formula & space group & system & method & remark & result \\
\hline
A15 trichromium silicide & - & +3% (001) biaxial strain, out-of-plane dimension fixed & r2SCAN & - & mean nearest-neighbor separation 2.338 angstrom; distance from chromium to the closest atom in its first coordination shell 2.236 angstrom; distance from Cr to its farthest first-shell neighbor 2.808 angstrom \\
Hf₂O & P-3m1, #164 & - & r2SCAN & doubtful: two programs disagree under PBEsol & mean nearest-neighbor separation 2.298 angstrom; unit-cell parameter c 5.135 angstrom; Hf-site bond length averaged over the 3 nearest neighbours 2.298 angstrom \\
orthorhombic copper germanium selenide & - & uniaxially strained by +2.25% along [010], zero transverse strain & r2SCAN & - & mean nearest-neighbor separation 2.405 angstrom; distance from germanium to the closest atom in its first coordination shell 2.394 angstrom; distance from Ge to its farthest first-shell neighbor 2.517 angstrom \\
Ba2Ru2AsPF2 & Imma & +4.5% shear strain between [100] and [001] & r2SCAN & - & mean nearest-neighbor separation 2.472 angstrom; distance from arsenic to the closest atom in its first coordination shell 2.436 angstrom; distance from As to its farthest first-shell neighbor 2.454 angstrom \\
Rb2SnCl6 & Fm-3m & on the lattice of K2SnCl6 & r2SCAN & - & mean nearest-neighbor separation 2.684 angstrom; Rb-site bond length averaged over the 12 nearest neighbours 3.535 angstrom \\
NiAgPd₂Au₂ & P3m1, #156 & lattice fixed to that of NiAgPd₂In₂ & PBEsol & - & mean nearest-neighbor separation 2.701 angstrom; Au-site bond length averaged over the 14 nearest neighbours 2.931 angstrom \\
MnCo₂InN & P4/mmm, #123 & uniaxially strained by +1.6% along [001], zero transverse strain & PBEsol & - & mean nearest-neighbor separation 2.079 angstrom; distance from nitrogen to the closest atom in its first coordination shell 1.917 angstrom; distance from N to its farthest first-shell neighbor 1.930 angstrom \\
Ca₂V₂N₃ & C2/m, #12 & lattice fixed to that of Ca₂Fe₂N₃ & PBEsol & - & mean nearest-neighbor separation 1.990 angstrom; V-site bond length averaged over the 4 nearest neighbours 1.906 angstrom \\